amorphous SiO2 with 4.1 OH per nm², reaction C5H13O2Si* + H2O → C5H14O3Si + H* at a full inhibitor layer of trimethoxy(propyl)silane (bound by Si(nPr)(OMe)3 + H* → SiC5H13O2* + CH4O; 2.8 per nm²), 1.45 nm² cell, gas at 10 Pa | transition-state theory on optB88-vdW//r²SCAN+rVV10 (remark: r2SCAN+rVV10 missed its lab check on layers' densities and losses; one patch of a glass that a learned potential made; the loss may only thin the layer; the slab has a lower form) | log10 of the site-normalised net rate (s⁻¹) at 150 °C, parallel reactions not considered -11.1 | log10 of the site-normalised net rate (s⁻¹) at 250 °C, parallel reactions not considered -9.0 | log10 of the site-normalised net rate (s⁻¹) at 350 °C, parallel reactions not considered -7.5 | log10 of the site-normalised net rate (s⁻¹) at 450 °C, parallel reactions not considered -6.5
amorphous InGaZnO4 of low density (5.53 g/cm³), H atom (neighbours Ga at 1.58 Å (which has 3 O); nearest O at 2.44 and 2.61 Å) at an O vacancy holding one H (charge 0; as H on metal; the missing O was bonded to 1 In, 2 Ga and 1 Zn; nearest metals Ga at 1.8 Å, In at 2.5 Å, Ga at 2.6 Å, Zn at 2.6 Å and Zn at 3.3 Å) | r2SCAN (remark: not checked against measurements; a learned potential made the glass; it may ionize in a larger cell; this form is never the stable one in HSE06) | isotropic part of the ¹H hyperfine tensor 14.3 MHz | ¹H hyperfine coupling tensor principal component (smallest in magnitude) 12.5 MHz | middle eigenvalue of the ¹H hyperfine matrix (ordered by magnitude) 13.5 MHz | principal value of A(¹H) with the largest magnitude 16.8 MHz